DFT results

With PET-OMat-S (machine-learned potential), we obtain for Ta2MnNi in P4/mmm a shear modulus (VRH average) of 56.22 GPa, a Young's modulus E in the Hill approximation of 155.3 GPa, an elastic stiffness constant C11 of 307.3 GPa, an elastic stiffness constant C12 of 162.4 GPa, an elastic stiffness constant C13 of 190.7 GPa and an elastic stiffness constant C33 of 262.4 GPa.
With DFT-r2SCAN, we obtain for In4GaSb5 in No. 166 (at 1 GPa) a near-Fermi-level density of states (DOS, window half-width ≈ 0.2 eV) of 0.557 states/eV per atom.
With DFT-HSE06, we obtain for Tl2TeCl4Br2 in I4/mmm a theoretical Eg of 2.9 eV.
With SOGGA11, we obtain for CeRhIn in No. 189 a near-Fermi-level density of states (DOS, window half-width ≈ 0.2 eV) of 1.485 states/eV per atom.